First-principles data

| Formula | Space group | Case | Functional | Remark | Result |
|---|---|---|---|---|---|
| TiI₄* + Al* → TiI₃* + AlI* on Al₃Ti(110) (Al termination, precovered with 17.1 Al per nm²) | - | simulation cell of 1.4 nm² in the surface plane | optB88-vdW//rev-vdW-DF2 | the same calculation in rev-vdW-DF2 missed its lab check on clean surfaces' barriers; an adsorbed state may be short-lived; it may split as it lands; the surface itself rearranges; the layer rearranges into a higher form than its reference, and a lower one may exist; only an estimate, as no saddle converged | Ea relative to separately adsorbed reactants 0.05 eV |
| hydrogen interstitial (H_i) in the vicinity of the bixbyite In₂O₃(001)–amorphous Al₂O₃ interface | - | 2.1 Å into bixbyite In₂O₃ from interface 1, bonded to 1 O in charge state +1 and to 1 In in charge state -1 | HISS | one site in one model; one charge is only metastable; its depth differs with its charge; the same calculation in HSE06 missed its lab check | position of the +1/0 defect level above the bixbyite In₂O₃ valence band maximum 6.08 eV |
| α-quartz SiO₂(0001) with a geminal silanol density of 9.7 nm⁻² | - | surface O atom (bonded to H and Si, and to B of the adsorbate; donating an H bond to O; 0.2 Å below the adsorbate-free surface's top heavy atom) beside intact adsorbed BH3, adsorbed at an areal density of 0.70/nm² | HSE06 ΔSCF on r2SCAN+rVV10 geometries | its lab check passed, but had no case like this | EB(O 1s) (adsorbate-free surface E_vac = 0, calibrated to one experimental line) 539.17 eV; O 1s binding energy shift relative to the substrate peak 1.19 eV |
| wurtzite AlN | - | Hf–Si complex (HfAl–SiAl), ground-state configuration in each charge state | DFT-r2SCAN | not checked against measurements | transition level ε(+1/0) measured from the VBM 4.05 eV; d(ET − EV)/dp, +1/0 level 15 meV/GPa; rate of change with pressure of EC − ET for the (+1/0) level 27 meV/GPa |
| bare amorphous HfO2 | - | recoil ejection of O from the surface, kick along the outward normal to the O atom, which has 3 O-Hf bonds to the surface and lies 1.21 Å below the highest atom, 1.19 nm² cell at 0 K | r2SCAN molecular dynamics | not checked against measurements; a weaker kick sends it skimming sideways, and might free it in the end; a learned potential made the glass | recoil energy threshold 10.8 eV; threshold recoil energy as a multiple of the removal energy without relaxation 1.12 |
| cubic GaAs | - | Cu–Sn complex (CuGa–SnGa), ground-state configuration in each charge state | DFT-HSE06 | - | ε(0/-1) − E_VBM at ΔV/V = -1.5% (hydrostatic) 0.270 eV; ε(0/-1) − E_VBM at ΔV/V = +1.5% (hydrostatic) 0.267 eV; charge transition level ε(0/-1) relative to the VBM at -2% biaxial strain in the (001) plane, most favorable defect orientation 0.260 eV; charge transition level ε(0/-1) relative to the VBM at +2% biaxial strain in the (001) plane, most favorable defect orientation 0.222 eV; ε(0/-1) − E_VBM for the lowest-energy orientation under [110] uniaxial stress at -1% strain 0.260 eV; ε(0/-1) − E_VBM for the lowest-energy orientation under [110] uniaxial stress at +1% strain 0.259 eV |
| diamond cubic Si | - | Ge–N complex (GeSi–NSi), net magnetization 0 μB (q = +1), 1 μB (q = 0) | HISS | such values missed their lab check | E(q = +1, Req of q = 0) − E(q = +1, Req of q = +1) 0.23 eV; electron–phonon coupling strength (Huang–Rhys factor) in charge state +1, from the geometry of charge state 0 15; effective phonon frequency ħΩ for charge state +1 in the +1/0 configuration coordinate diagram 15 meV; E(q = 0, Req of q = +1) − E(q = 0, Req of q = 0) 0.63 eV; electron–phonon coupling strength (Huang–Rhys factor) in charge state 0, from the geometry of charge state +1 32; effective phonon frequency ħΩ for charge state 0 in the +1/0 configuration coordinate diagram 20 meV |
| C at the coincidence boundary between W (001) and TiN (001) | - | one solute per 0.80 nm² of interface, lattice-matched at 8:9 surface cells with a 45° twist, mismatch strain of -0.2% and -0.2% taken up by TiN | DFT-r2SCAN | this method missed its lab check; an idealized interface, with no sites tried inside the TiN | Rice-Wang change in work of separation per solute atom, solute on the W fracture surface (negative if embrittling) -1.16 eV; change in work of separation per unit area (solute on the W fracture surface) -0.23 J m-2 |
| reaction Rh(acac)(cod)* + H* → Rh(cod)* + Hacac* on Rh(211) precovered with 11.2 H per nm² | - | 1.78 nm² cell, Hacac: acetylacetone (enol), acac: acetylacetonate, cod: 1,5-cyclooctadiene | RPBE//rev-vdW-DF2 | the barrier may be too high, as the path starts above the reactants' lowest state; the barrier may be too low, as DFT didn't follow the whole path; DFT didn't follow the whole path | Ea relative to separately adsorbed reactants 0.76 eV |
| Mg1 O1 | Fm3̄m, #225 | Na–H complex (Na_Mg–Hᵢ), charge -1, spin 1/2, about C3v symmetry, nucleus: Mg with 6 O at 1.98 to 2.12 Å, 3.53 Å from the atom with the most spin, mean of 3 alike | PBEsol on HSE06 geometries | this charge is never the stable one; the isotropic part lacks core polarization | ²⁵Mg Fermi contact term a_iso -1.71 MHz; anisotropic ²⁵Mg hyperfine coupling constant b (A∥ = a + 2b) -0.19 MHz |
| Si3≡Si• dangling bond near the HfO₂/Si(001) interface | - | 0.7 Å into the Si from interface 2, the lower (001) face of Si against HfO2, total charge 0, reaction: Si• + HF → Si-F + H | HSE06 + transition-state theory with a kT/h prefactor | one path at one site in one model; the released atom ends up bonded, not free; more than one step, with one saddle converged; a carrier stays in the bands, so the reacting atoms have another charge; not checked against measurements | common logarithm of the zero-point-corrected back-reaction rate in s⁻¹ at 125 °C 0.0; common logarithm of the zero-point-corrected back-reaction rate in s⁻¹ at 400 °C 5.5 |
| interstitial O near the SiO₂/GaN(11̄00) interface | - | 0.5 Å deep in the amorphous SiO₂ measured from interface #1, number of Si bonds 2 for charge 0 e and 2 for charge -2 e | DFT-HSE06 | one site in one model; the defect moves or rebonds away from this site | total spin magnetic moment (q = -1) 1 Bohr magnetons; shortest bond distance from the O atom, to a neighbouring Si, charge state -1 1.620 angstrom; IAO-based partial atomic charge on O at total charge -1 -0.90 e; largest Hirshfeld-projected spin on any one atom, an N atom, charge state -1 0.53 Bohr magnetons |
| GaN | P63mc | Cu on Ga's site at the threading edge (a-type) dislocation, Burgers vector 1/3⟨11-20⟩, line along [0001], glide plane (1-100), core structure: 8 ring, one defect per 10.4 Å of line | HSE06 on r2SCAN geometries | the same calculation in r2SCAN missed its lab check in Si; the clean core has a lower form, which was corrected for | defect–dislocation binding energy for q = -1, positive for attraction 1.50 eV; defect–dislocation binding energy for q = 0, positive for attraction 1.79 eV; defect–dislocation binding energy for q = -2, positive for attraction 1.91 eV |
| CO* → C* + O* on Hf/N-terminated HfN(100) | - | - | r2SCAN+rVV10//rev-vdW-DF2 | not checked against measurements | reaction energy with each species adsorbed separately -0.60 eV |
| the aqueous cleavage of the Si-O bond of Si(OH)3-OB(OH)3⁻ (a cluster model of borosilicate glass) by HF2⁻ with NH4⁺ | - | 3 further explicit waters, etchant at 1 mol/L, its parts already together, associative path | ωB97M-V/C-PCM//B3LYP-D4 | this method missed its lab check | Gibbs free energy barrier at 25 °C (largest rise from the reactants or any preceding minimum) 42.0 kJ/mol; log10 of the per-bond transition state theory rate in s⁻¹ at 25 °C with 1 M preformed etchant complex 5.4 |
| *Si₂H₆ + *Br → *SiH₃SiH₂ + *HBr over Si-terminated HfSi(210) (cell axes b < c < a) | - | - | harmonic transition-state theory on rev-vdW-DF2 | this method missed its lab check on barriers; an adsorbate has partly split | log₁₀(k1/s⁻¹), forward step, per site with θ = 1 for each adsorbed reactant, T = 200 °C -3.9; log₁₀(k1/s⁻¹), forward step, per site with θ = 1 for each adsorbed reactant, T = 300 °C -0.9; log₁₀(k1/s⁻¹), forward step, per site with θ = 1 for each adsorbed reactant, T = 400 °C 1.3; log10(k_rev/s⁻¹) at 300 °C, per site at unit coverages 9.4 |
| Co₁ on 3% biaxially strained (tensile) monolayer WS₂ | - | - | DFT-PBEsol | the same calculation in r2SCAN+rVV10 missed its lab check on metal adatoms | Eb of the adatom relative to the free atom (negative = bound) -3.254 eV |
| H loss from SiH₃Cl* to give SiH₂Cl* and H* on the Si-terminated (112) facet of tetragonal-phase MoSi₂ already carrying 19.4 Mo adatoms per nm² | - | simulation cell of 1.24 nm² in the surface plane | optB88-vdW//rev-vdW-DF2 | the same calculation in rev-vdW-DF2 missed its lab check on clean surfaces' barriers; an adsorbed state may be short-lived; it may split as it lands; the path may rise further; only an estimate, as no saddle converged | forward activation barrier from the adsorbed reactant 0.22 eV |
| the gas-phase dissociative ionization e⁻ + Mn(SiH3)(CO)5 → Mn(SiH3)(CO)4 + CO⁺ + 2 e⁻ | - | - | PBE0-D3(BJ)//ωB97X-D3(BJ) | not checked against measurements | reaction threshold energy from thermochemistry at 0 K 15.93 eV |
| amorphous In-Ga-O with In:Ga = 1:2 | - | O atom (bonded to 1 In and 2 Ga; 3.64 Å from the defect) at an O vacancy (charge 0; the missing O was bonded to 2 In and 2 Ga; nearest metals In at 1.8 Å, Ga at 2.1 Å, Ga at 2.1 Å, In at 2.6 Å and Ga at 3.3 Å) | DFT-r2SCAN | such values missed their lab check; a learned potential made the glass | ¹⁷O quadrupole coupling C_Q (eQV_zz/h) 6.85 MHz; η (EFG) 0.22 |
| gas-phase ligand-exchange reaction IrH₃F₃ + AlH₃ → IrH₄F₂ + AlH₂F | - | - | ωB97M-V//ωB97X-D3(BJ) | - | transmission coefficient κ (Eckart tunneling, highest TS, 100 °C) 1; transmission coefficient κ (Eckart tunneling, highest TS, 200 °C) 1; transmission coefficient κ (Eckart tunneling, highest TS, 300 °C) 1; transmission coefficient κ (Eckart tunneling, highest TS, 400 °C) 1 |
| reaction Co(CH3N(CH3)CH2CHN(CH3)CH3)Cl* → CoCl* + CH3N(CH3)CH2CHN(CH3)CH3* on Co(0001) | - | - | harmonic transition-state theory on r2SCAN+rVV10//rev-vdW-DF2 | the same calculation in rev-vdW-DF2 missed its lab check on barriers; a lower minimum than the products' lies just after the saddle; an earlier saddle may be higher | log10(k_rev/s⁻¹) at 300 °C, per site at unit coverages 5.0 |
| the gas-phase ion-pair formation e⁻ + GeCl3(NCO) → GeCl3⁺ + NCO⁻ + e⁻ | - | - | CCSD(T)//ωB97X-D3(BJ) | not checked against measurements | reaction threshold energy from thermochemistry at 0 K 8.88 eV |
| cyclohexa-1,3-diene on Mo(110) pre-covered with CH₂CHCH₂ at 2.7 per nm² | - | 1.12 nm² cell, chd: 1,3-cyclohexadiene | rev-vdW-DF2 | this method missed its lab check on clean surfaces | adsorption energy E_ads (negative = bound) -1.79 eV; ΔΔE_ads vs. clean surface (positive = weaker binding) 0.88 eV |
| surface Ti–CH₃CH(CH₃)O bond scission, Ti(CH₃CH(CH₃)O)4* → Ti(CH₃CH(CH₃)O)3* + CH₃CH(CH₃)O*, on Si/Ti-terminated Ti₅Si₃(0001) | - | - | r2SCAN+rVV10//rev-vdW-DF2 | this method puts whole depositions too far uphill; run without spin, with rev-vdW-DF2's change with spin added; the program warned about an electronic state | reaction energy with each species adsorbed separately -1.68 eV |
| antipolar orthorhombic (Pbca) Hf0.5Zr0.5O2 with Mg on 6.25% of the cation sites and compensating vacancies on 3.12% of the O sites | - | clamped to the polar phase's (111) plane at +2% biaxial strain, in its own lowest orientation, one quasi-random Hf15Zr15Mg2O62 cell | DFT-PBEsol | not checked against measurements | shortest pseudocubic lattice parameter 5.048 angstrom; intermediate-length cell edge in the pseudocubic setting 5.123 angstrom; pseudocubic long-axis length 5.244 angstrom |
| hydroxylated Al₂O₃(0001) of the α phase, with 15.3 bridging OH groups per nm² | - | reaction O-H* + As(NMe2)3 → O-As(NMe2)2* + HNMe2 (first ligand exchange), periodic cell with a 1.37 nm² cross section | rev-vdW-DF2//r2SCAN+rVV10 | not checked against measurements; includes a rearrangement after desorption | gaseous product desorption energy -0.73 eV |
| amorphous Si₃N₄ (NH₂: 4.3 nm⁻², NH: 4.3 nm⁻²) | - | C atom (bonded to H, 2 C and Zr; one of 5 alike) of intact adsorbed ZrCp(NMe2)3, adsorbed at an areal density of 0.86/nm² | HSE06 ΔSCF on r2SCAN+rVV10 geometries | not checked against measurements; one small patch, and a learned potential made the glass; the surface is metastable, as it has a lower form; partly dissociated, with a bond stretched by over 18%; a bond of the surface opens | ΔEB(C 1s) relative to C(H, 2 C, Zr) in gaseous ZrCp(NMe2)3 -0.28 eV |
| amorphous multicomponent oxide with In, Ga and Zn cations in a mole ratio of 10:1:1 | - | Zn atom (bonded to 4 O; 3.94 Å from the defect) at interstitial H (charge -1; as a hydroxyl; nearest metals In at 2.4 Å, In at 2.7 Å, In at 2.8 Å, Ga at 2.9 Å and In at 3.4 Å) | DFT-r2SCAN | not checked against measurements; a learned potential made the glass; the structure isn't a minimum in HSE06; it may ionize in a larger cell; metals trap two of the electrons, and in HSE06 such forms are almost never as stable as charge +1; includes a lasting rearrangement of the glass; without the cell's charged background, about 0.2 eV higher per unit of positive charge; with the core hole its sign may differ | Zn 1s binding energy shift without final-state effects, relative to the Zn average in the defect-free film 0.14 eV; initial-state Zn 1s core-level binding energy shift relative to the same atom in the defect-free structure 0.21 eV |
| InGaZnO₄ (amorphous, surface OH: 6.9 nm⁻²) | - | band of the bend of OH bonded to Ga and In (the 2nd highest in wavenumber of 4 such; one mode per cell) at the reacting site after the step O-H* + O-WF5* → (O)2WF4* + HF (earlier: WF6 binds at O-H and loses F as HF), lateral cell size 1.2 nm² | rev-vdW-DF2 | not checked against measurements; one small patch, and a learned potential made the glass; the product may have lower forms | absolute IR intensity A per cell (E-field perpendicular to the surface) 2.1 km/mol |
| fluorinated bixbyite Y2O3(111), with 3.1 bridging F per nm² | - | surface Y atom (bonded to 5 O, and to Cl of the adsorbate; 1.5 Å below the adsorbate-free surface's top heavy atom) beside reacted SiMe3Cl (split into C3H9Si (on O) and Cl (on Y)), coverage 0.52 per nm² | PBEsol ΔSCF on r2SCAN+rVV10 geometries | its lab check passed, but had no case like this; other products may be lower; less sure for a transition metal in a compound | Y 3d5/2 binding energy shift relative to the substrate peak 0.17 eV |
| C | Fd3̄m, #227 | Be–Be complex (BeC–BeC), ground-state configuration in each charge state | DD-r2SCAN | - | lowest eigenvalue of the elastic dipole tensor in charge state 0 (positive for lattice expansion) 1.7 eV; second-largest principal component of the elastic dipole tensor for charge state 0 (positive if the defect expands the lattice) 25.4 eV; largest eigenvalue of the defect force-dipole tensor at charge 0 (positive when the defect expands the lattice) 25.4 eV |